First-principles data

formula	space group	case	functional	result
intermetallic AuCuSn2(010) surface	Pnnm, no. 58	14.6 Å thick film	optB88-vdW	N(E) within ~0.2 eV of EF 0.406 states/eV per atom
Hf2TiCN2	P-3m1	-	PBEsol	cell parameter a 3.154 Å; c 7.650 Å
intermetallic Fe3Ni2(0001) surface	R-3m, no. 166	4.1 Å thick film	LDA	N(E) within ~0.2 eV of EF 1.220 states/eV per atom; spin polarisation near the Fermi level -71.47 %; maximum local spin moment 2.744 μB
BaAlSi	P-6m2	La substituting for Ba, 1 in 8	r²SCAN	ΔE_sub -0.43 eV